formula, system, functional, remark, result
"amorphous mixed oxide of indium, gallium and zinc in the atomic proportions 1:2:1", "O atom (bonded to 3 Ga; 2.31 Å from the defect) at interstitial H (charge +1; as a hydroxyl; nearest metals In at 2.7 Å, Ga at 2.9 Å, In at 2.9 Å, Ga at 3.2 Å and Ga at 3.3 Å)", DFT-r2SCAN, such values missed their lab check; a learned potential made the glass; includes a lasting rearrangement of the glass, oxygen-17 quadrupolar coupling C_Q 5.34 MHz; EFG asymmetry parameter η 0.30
amorphous indium gallium oxide with an atomic In:Ga ratio of 2:1, "O atom (bonded to 2 In and 1 Ga; 3.31 Å from the defect) at interstitial H (charge -1; as a hydroxyl; nearest metals Ga at 2.4 Å, In at 2.4 Å, Ga at 2.4 Å, In at 2.7 Å and Ga at 2.7 Å)", DFT-r2SCAN, "such values missed their lab check; a learned potential made the glass; the structure isn't a minimum in HSE06; metals trap two of the electrons, and in HSE06 such forms are almost never as stable as charge +1", oxygen-17 quadrupolar coupling C_Q 3.43 MHz; EFG asymmetry parameter η 0.36
"amorphous mixed oxide of indium, gallium and zinc in the atomic proportions 1:4:1", "O atom (bonded to 2 In and 2 Ga at 1.90 to 2.39 Å), sample 1, generated by quenching, no defect introduced", r2SCAN with semicore states, "such values missed their lab check; a learned potential made the glass; the sign means little, as η is near 1", oxygen-17 quadrupolar coupling C_Q 2.40 MHz
"amorphous mixed oxide of indium, gallium and zinc in the atomic proportions 1:1:2", "O atom (bonded to 1 In and 3 Zn; 3.68 Å from the defect) at an O vacancy (charge +2; the missing O was bonded to 1 In, 1 Ga and 2 Zn; nearest metals Zn at 1.8 Å, In at 2.3 Å, Zn at 2.5 Å, Zn at 3.0 Å and Ga at 3.1 Å)", LAK on r2SCAN geometries, such values missed their lab check; a learned potential made the glass; includes a lasting rearrangement of the glass, oxygen-17 quadrupolar coupling C_Q 2.13 MHz
amorphous In-Ga oxide (In:Ga = 1:1), "O atom (bonded to 4 In; 2.51 Å from the defect) at an O vacancy holding one H (charge -1; as H on metal; the missing O was bonded to 4 In; nearest metals In at 2.1 Å, In at 2.3 Å, In at 2.3 Å, In at 2.6 Å and Ga at 3.1 Å)", LAK on r2SCAN geometries, "such values missed their lab check; a learned potential made the glass; it may ionize in a larger cell; metals trap two of the electrons, and in HSE06 such forms are almost never as stable as charge +1", oxygen-17 quadrupolar coupling C_Q -2.97 MHz
"amorphous mixed oxide of indium, gallium and zinc in the atomic proportions 3:1:2", "O atom (bonded to 3 In at 2.02 to 2.23 Å), sample 6, generated by quenching, no defect introduced", DFT-r2SCAN, such values missed their lab check; a learned potential made the glass, oxygen-17 quadrupolar coupling C_Q 4.23 MHz; EFG asymmetry parameter η 0.35
amorphous indium gallium oxide with an atomic In:Ga ratio of 1:5, "O atom (bonded to 1 In and 2 Ga; 2.74 Å from the defect) at an O vacancy (charge +2; the missing O was bonded to 1 In and 3 Ga; nearest metals In at 2.0 Å, Ga at 2.2 Å, Ga at 2.4 Å, Ga at 2.8 Å and Ga at 3.3 Å)", LAK on r2SCAN geometries, such values missed their lab check; a learned potential made the glass; includes a lasting rearrangement of the glass, oxygen-17 quadrupolar coupling C_Q 4.81 MHz
"amorphous mixed oxide of indium, gallium and zinc in the atomic proportions 2:1:1", "O atom (bonded to 3 Ga and 1 Zn; to 2 Ga and 1 Zn without the defect; 2.69 Å from the defect) at an O vacancy holding two H (charge +2; as one H on metal and a hydroxyl; the missing O was bonded to 1 In, 1 Ga and 2 Zn; nearest metals In at 1.8 Å, Zn at 2.0 Å, Zn at 2.2 Å, Ga at 2.4 Å and Zn at 3.6 Å)", LAK on r2SCAN geometries, such values missed their lab check; a learned potential made the glass, oxygen-17 quadrupolar coupling C_Q 3.66 MHz